First-principles data

AM05 gives L12 Pt3In (Pm-3m) a N(E) within ~0.2 eV of E_F of 0.743 states/eV per atom and an average v_F of 3.893 10⁵ m/s.

WC predicts that HfNiGe (F-43m) has a hole effective mass (harmonic mean over directions) of 0.535 m_e.